Simulation summary

DFT-PBEsol gives the (10-11) surface of MgFe6Ge6 (P6/mmm) (3.8 Å film) a surface energy σ of 1.5 J m⁻².

AM05 gives the (100) facet of RhAg₂F₈ (#12) (film thickness 4.8 Å) (remark: doubtful: it includes the strain energy of another functional's geometry) a surface energy σ of 0.2 J m⁻².

MACE-MPA-0 (machine-learned potential) predicts that the (110) facet of LaSc₅Zn₄ (#123) (film thickness 4.7 Å) has a surface energy σ of 1.1 J m⁻².

r2SCAN+rVV10 gives the (100) facet of Rb₃Mn₂Br₇ (#139) (film thickness 7.9 Å) (remark: not the ground state) a surface energy σ of 0.3 J m⁻².

vdW-DF-cx predicts that the (110) facet of Mg₂Sc₃Ni₂ (#65) (film thickness 10.8 Å) (remark: doubtful: it includes the strain energy of another functional's geometry) has a surface energy σ of 1.7 J m⁻².

DFT-PBEsol predicts that the (0001) facet of Ag₂ZrCl₆ (#148) (film thickness 17.5 Å) has a surface energy σ of 0.0 J m⁻².

HSEsol predicts that the (110) facet of FeNi₅ (#123) (film thickness 10.4 Å) (remark: doubtful: it includes the strain energy of another functional's geometry) has a surface energy σ of 2.0 J m⁻².

DFT (r2SCAN) predicts that the (100) facet of Cu₃In (#139) (film thickness 7.6 Å) has a surface energy σ of 1.3 J m⁻².

DFT (r2SCAN) predicts that the (100) facet of UPTe (#139) (film thickness 4.0 Å) (remark: doubtful: it includes the strain energy of another functional's geometry) has a surface energy σ of 0.6 J m⁻².

hybrid DFT (HSE06) gives the (001) facet of HgP₂ (#96) (film thickness 4.9 Å) a surface energy σ of 0.4 J m⁻².

rigid-ion Morse (force field) gives the (001) facet of LiScSi₂O₆ (#15) (film thickness 7.5 Å) a surface energy σ of 1.8 J m⁻².

vdW-DF2 predicts that the (010) surface of CuCd2InSe4 (Cm) (10.5 Å film) (remark: doubtful: it includes the strain energy of another functional's geometry) has a surface energy σ of 0.3 J m⁻².

DFT (LDA) predicts that the (100) facet of RuIr₃Co (#12) (film thickness 9.7 Å) (remark: doubtful: it includes the strain energy of another functional's geometry) has a surface energy σ of 3.3 J m⁻².

DFT (r2SCAN) gives the (100) facet of Fe₄ZnGa (#12) (film thickness 3.5 Å) a surface energy σ of 2.4 J m⁻².

MACE-MPA-0 (machine-learned potential) gives the (0001) facet of Ir₂In₃ (#164) (film thickness 11.0 Å) a surface energy σ of 1.0 J m⁻².

DFT-PBEsol predicts that the (101̄0) facet of Mg₂LaAu₄Zn (#166) (film thickness 5.2 Å) has a surface energy σ of 1.0 J m⁻².